Calculated properties

La2IrSi3 (space group C2221, #20) was studied in r2SCAN+rVV10, where its E_f equals -0.9 eV/atom. Within r2SCAN+rVV10, ordered Sc2Te0.5Se2.5 (space group Fdd2, #43) is found to have an E_f of -1.9 eV/atom. Within r2SCAN+rVV10, CaCu2SiS4 (space group I-42m, #121) is found to have an E_f of -1.0 eV/atom. Within HSE06, Cs3Rb(SO4)Te (space group Pmc21, #26) is found to have an E_f of -1.7 eV/atom.